Simulation summary

W3MoS8 (Imm2, #44) by PBE+D3(BJ) → mean atomic volume 17 A^3/atom
PtVSi (P63/mmc), -1.5% biaxial strain in the (0001) plane by rSCAN → total magnetic moment per atom 0.7 μ_B/atom
β-HfNI by hybrid DFT (HSE06) → calculated lowest direct bandgap 3.025 eV
L12 Pt3Ga, in the unit cell of Pt3Al by PET-MAD-S 1.6 (machine-learned potential) → bulk elastic modulus 225 GPa